Computed values

According to r2SCAN+U, triclinic Ca1 O7 P2 V1 [P-1] has a u_rms(Ca) along a at 298 K of 0.112 Å, a r.m.s. amplitude of vibration of calcium parallel to the b axis at 298 K of 0.083 Å, a square root of the c-axis mean-square displacement (MSD) of Ca at 298 K of 0.102 Å, a u_rms(V) along a at 298 K of 0.073 Å, a r.m.s. amplitude of vibration of vanadium parallel to the b axis at 298 K of 0.072 Å and a square root of the c-axis mean-square displacement (MSD) of V at 298 K of 0.069 Å.
According to r2SCAN+rVV10, C8H20Cu3N2O14P4 [P-1] has a u_rms(N) along a at 298 K of 0.153 Å, a r.m.s. amplitude of vibration of nitrogen parallel to the b axis at 298 K of 0.117 Å, a square root of the c-axis mean-square displacement (MSD) of N at 298 K of 0.131 Å, a u_rms(H) along a at 298 K of 0.200 Å, a r.m.s. amplitude of vibration of hydrogen parallel to the b axis at 298 K of 0.200 Å and a square root of the c-axis mean-square displacement (MSD) of H at 298 K of 0.219 Å.
At the r2SCAN+U level, triclinic strontium vanadium oxide (Sr3V2O6) [P-1] shows a u_rms(Sr) along a at 298 K of 0.077 Å, a r.m.s. amplitude of vibration of strontium parallel to the b axis at 298 K of 0.077 Å, a square root of the c-axis mean-square displacement (MSD) of Sr at 298 K of 0.077 Å, a u_rms(V) along a at 298 K of 0.076 Å, a r.m.s. amplitude of vibration of vanadium parallel to the b axis at 298 K of 0.068 Å and a square root of the c-axis mean-square displacement (MSD) of V at 298 K of 0.070 Å.
At the r2SCAN+U level, orthorhombic silver nickel fluoride (Ag2NiF4) [Pbam] shows a u_rms(Ag) along a at 298 K of 0.103 Å, a r.m.s. amplitude of vibration of silver parallel to the b axis at 298 K of 0.139 Å, a square root of the c-axis mean-square displacement (MSD) of Ag at 298 K of 0.141 Å, a u_rms(Ni) along a at 298 K of 0.091 Å, a r.m.s. amplitude of vibration of nickel parallel to the b axis at 298 K of 0.103 Å and a square root of the c-axis mean-square displacement (MSD) of Ni at 298 K of 0.088 Å.
According to r²SCAN, Zn2PdF6 [P-31m] has a square root of the c-axis mean-square displacement (MSD) of Zn at 298 K of 0.105 Å, a square root of the mean-square displacement (MSD) of Zn along an axis normal to c at 298 K of 0.083 Å, a square root of the c-axis mean-square displacement (MSD) of Pd at 298 K of 0.076 Å, a square root of the mean-square displacement (MSD) of Pd along an axis normal to c at 298 K of 0.078 Å, a square root of the c-axis mean-square displacement (MSD) of F at 298 K of 0.114 Å and a square root of the mean-square displacement (MSD) of F along an axis normal to c at 298 K of 0.103 Å.
At the r²SCAN level, monoclinic strontium magnesium aluminum nitride (SrMg2Al2N4) [Cm] shows a u_rms(Al) along a at 298 K of 0.059 Å, a r.m.s. amplitude of vibration of aluminum parallel to the b axis at 298 K of 0.060 Å, a square root of the c-axis mean-square displacement (MSD) of Al at 298 K of 0.059 Å, a u_rms(N) along a at 298 K of 0.070 Å, a r.m.s. amplitude of vibration of nitrogen parallel to the b axis at 298 K of 0.065 Å and a square root of the c-axis mean-square displacement (MSD) of N at 298 K of 0.069 Å.
According to r²SCAN, ThNCl [P4/nmm] has a square root of the c-axis mean-square displacement (MSD) of Th at 298 K of 0.071 Å, a square root of the mean-square displacement (MSD) of Th along an axis normal to c at 298 K of 0.064 Å, a square root of the c-axis mean-square displacement (MSD) of N at 298 K of 0.088 Å, a square root of the mean-square displacement (MSD) of N along an axis normal to c at 298 K of 0.069 Å, a square root of the c-axis mean-square displacement (MSD) of Cl at 298 K of 0.097 Å and a square root of the mean-square displacement (MSD) of Cl along an axis normal to c at 298 K of 0.118 Å.
At the r²SCAN level, Cu2TiSe3 [C2/m] shows a u_rms(Cu) along a at 298 K of 0.116 Å, a r.m.s. amplitude of vibration of copper parallel to the b axis at 298 K of 0.119 Å, a square root of the c-axis mean-square displacement (MSD) of Cu at 298 K of 0.111 Å, a u_rms(Ti) along a at 298 K of 0.088 Å, a r.m.s. amplitude of vibration of titanium parallel to the b axis at 298 K of 0.094 Å and a square root of the c-axis mean-square displacement (MSD) of Ti at 298 K of 0.091 Å.
According to r2SCAN+U, rhombohedral calcium nickel palladium oxide (Ca3Ni3PdO8) [R-3m] has a square root of the c-axis mean-square displacement (MSD) of O at 298 K of 0.071 Å and a square root of the mean-square displacement (MSD) of O along an axis normal to c at 298 K of 0.071 Å.
According to r2SCAN+U, monoclinic Fe1 O8 P2 Zn1 [P2_1/m] has a u_rms(P) along a at 298 K of 0.082 Å, a r.m.s. amplitude of vibration of phosphorus parallel to the b axis at 298 K of 0.076 Å, a square root of the c-axis mean-square displacement (MSD) of P at 298 K of 0.072 Å, a u_rms(O) along a at 298 K of 0.095 Å, a r.m.s. amplitude of vibration of oxygen parallel to the b axis at 298 K of 0.100 Å and a square root of the c-axis mean-square displacement (MSD) of O at 298 K of 0.094 Å.
According to r²SCAN, monoclinic La1 Mn1 O1 Te2 [C2/m] has a u_rms(O) along a at 298 K of 0.106 Å, a r.m.s. amplitude of vibration of oxygen parallel to the b axis at 298 K of 0.090 Å, a square root of the c-axis mean-square displacement (MSD) of O at 298 K of 0.107 Å, a u_rms(Te) along a at 298 K of 0.097 Å, a r.m.s. amplitude of vibration of tellurium parallel to the b axis at 298 K of 0.100 Å and a square root of the c-axis mean-square displacement (MSD) of Te at 298 K of 0.110 Å.
At the r2SCAN+rVV10 level, monoclinic B2 Ba1 Se4 [Cc] shows a u_rms(Se) along a at 298 K of 0.122 Å, a r.m.s. amplitude of vibration of selenium parallel to the b axis at 298 K of 0.130 Å and a square root of the c-axis mean-square displacement (MSD) of Se at 298 K of 0.111 Å.
At the r2SCAN+U level, monoclinic yttrium cobalt titanium oxide (Y2CoTiO6) [P2_1/c] shows a u_rms(Ti) along a at 298 K of 0.063 Å, a r.m.s. amplitude of vibration of titanium parallel to the b axis at 298 K of 0.064 Å, a square root of the c-axis mean-square displacement (MSD) of Ti at 298 K of 0.063 Å, a u_rms(O) along a at 298 K of 0.077 Å, a r.m.s. amplitude of vibration of oxygen parallel to the b axis at 298 K of 0.074 Å and a square root of the c-axis mean-square displacement (MSD) of O at 298 K of 0.079 Å.
At the r²SCAN level, orthorhombic magnesium nickel phosphide (MgNi2P) [Pnma] shows a u_rms(P) along a at 298 K of 0.067 Å, a r.m.s. amplitude of vibration of phosphorus parallel to the b axis at 298 K of 0.067 Å and a square root of the c-axis mean-square displacement (MSD) of P at 298 K of 0.071 Å.
According to r²SCAN, tetragonal Ca2 O1 P2 Sr2 [I4/mmm] has a square root of the c-axis mean-square displacement (MSD) of Sr at 298 K of 0.087 Å, a square root of the mean-square displacement (MSD) of Sr along an axis normal to c at 298 K of 0.108 Å, a square root of the c-axis mean-square displacement (MSD) of Ca at 298 K of 0.108 Å, a square root of the mean-square displacement (MSD) of Ca along an axis normal to c at 298 K of 0.088 Å, a square root of the c-axis mean-square displacement (MSD) of P at 298 K of 0.085 Å and a square root of the mean-square displacement (MSD) of P along an axis normal to c at 298 K of 0.092 Å.
According to r2SCAN+U, tetragonal magnesium nickel vanadium oxide (Mg14NiVO16) [P4/mmm] has a square root of the c-axis mean-square displacement (MSD) of O at 298 K of 0.063 Å and a square root of the mean-square displacement (MSD) of O along an axis normal to c at 298 K of 0.063 Å.
According to r²SCAN, orthorhombic lithium barium arsenide (Li4Ba3As4) [Immm] has a u_rms(As) along a at 298 K of 0.097 Å, a r.m.s. amplitude of vibration of arsenic parallel to the b axis at 298 K of 0.101 Å and a square root of the c-axis mean-square displacement (MSD) of As at 298 K of 0.103 Å.
According to r²SCAN, triclinic lanthanum copper manganese sulfide (La4Cu6MnS10) [P-1] has a u_rms(Mn) along a at 298 K of 0.162 Å, a r.m.s. amplitude of vibration of manganese parallel to the b axis at 298 K of 0.137 Å, a square root of the c-axis mean-square displacement (MSD) of Mn at 298 K of 0.109 Å, a u_rms(S) along a at 298 K of 0.094 Å, a r.m.s. amplitude of vibration of sulfur parallel to the b axis at 298 K of 0.088 Å and a square root of the c-axis mean-square displacement (MSD) of S at 298 K of 0.088 Å.
At the r²SCAN level, tetragonal potassium oxide (KO3) [I4/mcm] shows a square root of the c-axis mean-square displacement (MSD) of K at 298 K of 0.141 Å, a square root of the mean-square displacement (MSD) of K along an axis normal to c at 298 K of 0.167 Å, a square root of the c-axis mean-square displacement (MSD) of O at 298 K of 0.229 Å and a square root of the mean-square displacement (MSD) of O along an axis normal to c at 298 K of 0.163 Å.
According to r²SCAN, hexagonal strontium aluminum silicide (SrAlSi) [P-6m2] has a square root of the c-axis mean-square displacement (MSD) of Sr at 298 K of 0.091 Å, a square root of the mean-square displacement (MSD) of Sr along an axis normal to c at 298 K of 0.094 Å, a square root of the c-axis mean-square displacement (MSD) of Al at 298 K of 0.163 Å, a square root of the mean-square displacement (MSD) of Al along an axis normal to c at 298 K of 0.080 Å, a square root of the c-axis mean-square displacement (MSD) of Si at 298 K of 0.132 Å and a square root of the mean-square displacement (MSD) of Si along an axis normal to c at 298 K of 0.079 Å.
At the r²SCAN level, matsubaraite (Sr4Ti5Si4O22) [C2/m] shows a u_rms(Si) along a at 298 K of 0.063 Å, a r.m.s. amplitude of vibration of silicon parallel to the b axis at 298 K of 0.064 Å, a square root of the c-axis mean-square displacement (MSD) of Si at 298 K of 0.061 Å, a u_rms(O) along a at 298 K of 0.088 Å, a r.m.s. amplitude of vibration of oxygen parallel to the b axis at 298 K of 0.083 Å and a square root of the c-axis mean-square displacement (MSD) of O at 298 K of 0.083 Å.
At the r2SCAN+U level, orthorhombic copper nickel fluoride (Cu2NiF5) [Cmcm] shows a u_rms(Cu) along a at 298 K of 0.105 Å, a r.m.s. amplitude of vibration of copper parallel to the b axis at 298 K of 0.132 Å, a square root of the c-axis mean-square displacement (MSD) of Cu at 298 K of 0.122 Å, a u_rms(Ni) along a at 298 K of 0.092 Å, a r.m.s. amplitude of vibration of nickel parallel to the b axis at 298 K of 0.113 Å and a square root of the c-axis mean-square displacement (MSD) of Ni at 298 K of 0.098 Å.
At the r²SCAN level, RhSbS [Pca21] shows a u_rms(Rh) along a at 298 K of 0.058 Å, a r.m.s. amplitude of vibration of rhodium parallel to the b axis at 298 K of 0.057 Å, a square root of the c-axis mean-square displacement (MSD) of Rh at 298 K of 0.059 Å, a u_rms(Sb) along a at 298 K of 0.061 Å, a r.m.s. amplitude of vibration of antimony parallel to the b axis at 298 K of 0.062 Å and a square root of the c-axis mean-square displacement (MSD) of Sb at 298 K of 0.061 Å.
According to r²SCAN, tetragonal hafnium germanide (Hf3Ge2) [P4/mbm] has a square root of the c-axis mean-square displacement (MSD) of Hf at 298 K of 0.068 Å, a square root of the mean-square displacement (MSD) of Hf along an axis normal to c at 298 K of 0.061 Å, a square root of the c-axis mean-square displacement (MSD) of Ge at 298 K of 0.066 Å and a square root of the mean-square displacement (MSD) of Ge along an axis normal to c at 298 K of 0.062 Å.